Task: estimate the LDA result for P replacing Se in antifluorite sodium selenide (1 in 8).
Answer: net spin magnetic moment per cell 1 Bohr magnetons and highest spin magnetic moment among all atomic sites 0.256 Bohr magnetons

Q: What does rev-vdW-DF2 give for an atomically thin sheet of WMoSSe3 (Pm, No. 6) (2 layers) (remark: doubtful)?
A: The E_vac − E_VBM is 5.63 eV.

Q: What does r²SCAN give for the (11-20) surface of Ru2RhCo3 (P3m1) (5.2 Å film) (remark: doubtful)?
A: The E_surf is 2.69 J m⁻².

Task: estimate the HSE06 result for Ir5Rh3 (P4/mmm, No. 123) (remark: doubtful: it includes the strain energy of another functional's geometry).
Answer: heat of formation -0.01 eV per atom

Task: estimate the TM result for Bi replacing Al in B2 rhodium aluminide (Pm-3m, No. 221) (1 in 16) (remark: doubtful: it includes the strain energy of another functional's geometry).
Answer: substitution energy E_sub 4.49 eV

Q: What does PBEsol give for a neutral As-on-Ga antisite (next to 2 As and 2 P) in Ga3PAs2 (C2221) (24-atom cell, from the pure elements)?
A: The defect formation energy is 2.21 eV.

Q: What does r2SCAN+D3(BJ) give for a neutral Se vacancy (site 3 of 3) in Zr2TiSe6 (P-3m1) (36-atom cell)?
A: The average outward movement of the atoms coordinating the defect site is 0.030 Å and the maximum displacement of a host atom from its unrelaxed position is 0.034 Å.

Q: What does LDA give for W substituting for Ta in TaNi6Ga (P4/mmm) (1 in 4) (remark: doubtful: it includes the strain energy of another functional's geometry)?
A: The substitution energy E_sub is 1.25 eV.

Task: estimate the PBEsol result for Ca replacing La in La2Ir4GaSi3 (C222, No. 21) (1 in 6).
Answer: length of lattice vector a 5.880 Å, lattice constant b 5.879 Å, unit-cell edge length c 10.06 Å, ⟨d_NN⟩ (dopant site, 16-fold coordination) 3.204 Å and relative change in mean atomic volume -0.676 %

Task: estimate the r2SCAN+D3(BJ) result for Li substituting for Cd in double perovskite Ba2CdWO6 (Fm-3m) (1 in 4) (remark: doubtful).
Answer: net spin magnetic moment per cell 1 Bohr magnetons

Task: estimate the HSE06 result for a Hf2PtGa2(001) slab (C2/m, No. 12) (8.6 Å film).
Answer: electron work function 3.97 eV

Task: estimate the PET-OMat-S (machine-learned potential) result for Ta3WCo6 (P1, No. 1).
Answer: atomic volume 13.2 Å³ per atom

Task: estimate the HSE06 result for a neutral P vacancy defect in isokite (CaMgPO4F) (48-atom cell, from the pure elements) (remark: doubtful: it includes the strain energy of another functional's geometry).
Answer: defect formation energy 13.80 eV

Task: estimate the r²SCAN result for the (100) surface of BaAgSeF (P4/nmm) (6.5 Å film).
Answer: E_vac − E_VBM 3.57 eV

Task: estimate the HSE06 result for a Hf2Zr3Rh3(100) slab (Immm, No. 71) (8.5 Å film).
Answer: calculated band-gap energy 0.00 eV

Task: estimate the HSE12 result for V2MoNi (P4/mmm) (remark: doubtful: the cells may be in different spin or electronic states, so their differences needn't come from the stated change).
Answer: density of states N(E) averaged over approximately E_F ± 0.4 eV 0.592 states/eV per atom

Task: estimate the PBEsol result for B substituting for C (next to 2 Ti and 4 Zr) in ZrTi2C3 (I4/mmm) (1 in 15).
Answer: substitution energy E_sub 1.23 eV

Q: What does HISS give for a neutral Ca vacancy defect in calcium metatantalate (C2/m, No. 12) (36-atom cell) (remark: doubtful)?
A: The calculated largest spacing between adjacent energy levels near the Fermi level is 3.157 eV.
Measurements on undoped CaTa2O6 (phase not stated) find a band gap of 4.0 eV.

Q: What does r²SCAN give for Hf replacing Sc in Sc3Ir2Ga3 (P31m, No. 157) (1 in 9)?
A: The length of lattice vector a is 7.046 Å, the unit-cell edge length c is 3.320 Å, the ⟨d_NN⟩ (dopant site, 4-fold coordination) is 2.690 Å and the relative change in mean atomic volume is -0.124 %.

Q: What does r2SCAN+D3(BJ)-ATM give for Ti replacing In (next to 3 As and 1 Sb) in In8As7Sb (P-4m2, No. 115) (1 in 16)?
A: The calculated largest spacing between adjacent energy levels near the Fermi level is 0.402 eV and the calculated gap between the highest occupied and lowest unoccupied levels is 0.000 eV.

Task: estimate the r2SCAN+rVV10 result for vanadium replacing Mn in TiNbMnRu (P4mm, No. 99) (1 in 8).
Answer: substitution energy E_sub 0.38 eV

Task: estimate the r²SCAN result for Zr replacing Ti in TiAl7 (P2/m, No. 10) (1 in 4).
Answer: substitution energy E_sub 0.02 eV

Q: What does r2SCAN+rVV10 give for Fe5CoPdPt3 (Pmm2, No. 25)?
A: The magnetic moment per atom is 1.91 μB per atom.

Q: What does r²SCAN give for Y replacing Pt in fluorite-type PtSn2 (1 in 8)?
A: The length of lattice vector a is 6.577 Å, the ⟨d_NN⟩ (dopant site, 8-fold coordination) is 3.015 Å and the relative change in mean atomic volume is 4.516 %.

Task: estimate the r²SCAN result for ScBi2S4Cl (C2/m, No. 12) (remark: doubtful: it includes the strain energy of another functional's geometry).
Answer: heat of formation -1.13 eV per atom

Q: What does r2SCAN+SOC give for In replacing Al in BaZn2AlSn (I4mm, No. 107) (1 in 5)?
A: The density of states N(E) averaged over approximately E_F ± 0.4 eV is 0.325 states/eV per atom.

Task: estimate the r²SCAN result for Hg2ZnSTe2 (P3m1).
Answer: heat of formation -0.33 eV per atom

Q: What does PBEsol give for Ca2Mn3FeC4 (C2, No. 5)?
A: The magnetic moment per atom is 0.18 μB per atom.

Task: estimate the PBEsol result for neutral H at an interstitial site in Ni5InTe (P4/mmm, No. 123) (28-atom cell).
Answer: density of states N(E) averaged over approximately E_F ± 0.4 eV 0.611 states/eV per atom

Q: What does r2SCAN+D3(BJ) give for an atomically thin sheet of LaTe2S (Cmcm, No. 63) (2 layers)?
A: The density of states N(E) averaged over approximately E_F ± 0.2 eV is 0.160 states/eV per atom.

Q: What does rMS-RPBEl give for a LaY2In(100) slab (I-4m2, No. 119) (9.5 Å film)?
A: The calculated band-gap energy is 0.00 eV.

Q: What does r²SCAN give for TiCrP (P-62m, No. 189)?
A: The calculated band-gap energy is 0.00 eV.